formula & space group & case & theory & remark & result \\
\hline
Ba$_2$Sb & Fm$\bar{3}$m & - & HSE06 & - & density of states within about 0.2 eV of the Fermi energy 0.491 states/eV per atom; average v$_F$ 5.214 10⁵ m/s \\
LiZrSe$_2$ & P$\bar{3}$m1 & - & HSE06 & - & density of states within about 0.4 eV of the Fermi energy 0.337 states/eV per atom \\
CdInGaSe$_2$Te$_2$ & C2 & - & HSE06 & - & atomic volume 32 Å3/atom \\
Sc$_2$ZnGa & Fm$\bar{3}$m & - & r2SCAN & - & density of states within about 0.2 eV of the Fermi energy 0.611 states/eV per atom; average v$_F$ 3.501 10⁵ m/s \\
Zn4Mg2Se4TeS & Cm & - & HSE06 & - & atomic volume 25 Å3/atom \\
Ti2PdAg & Fm-3m & on the lattice of Sc2PdAg & vdW-DF2 & - & net magnetic moment μ 0.6 μB/atom \\
TaRh$_3$ & P6$_3$/mmc & - & r2SCAN & - & formation energy from the elements -0.6 eV per atom \\
ZnGaPO & Pca2$_1$ & - & HSE06 & - & B$_0$ 99 GPa \\
Sc3As2S & P-3m1 & +3.6% biaxial strain in the (0001) plane & HSE06 & - & calculated energy gap 0.0 eV \\
Mg2HfZrN4 & P2/m & - & r2SCAN & - & atomic volume 11 Å3/atom \\
HfTiMnPd & P4mm & - & MS-PBEl & - & density of states within about 0.2 eV of the Fermi energy 0.626 states/eV per atom; average v$_F$ 4.113 10⁵ m/s \\
BeCuP & R$\bar{3}$m & - & r2SCAN & without LO-TO splitting & ω$_{max}$(Γ) 464 cm⁻¹ \\
Sc$_3$Sb$_2$ & R$\bar{3}$m & at the lattice parameters of Sc$_3$Bi$_2$ & HISS & - & density of states within about 0.2 eV of the Fermi energy 0.778 states/eV per atom \\
HfTiInAl & P4mm & - & WC+SOC & - & calculated energy gap 0.0 eV \\
Sc$_5$Ga$_3$N$_8$ & P4mm & - & optB88-vdW & - & calculated minimum vertical band gap 0.431 eV \\
MoIr & P4/mmm & - & LDA & - & lowest zone-center optical phonon frequency (negative if imaginary) 144.1 cm⁻¹ \\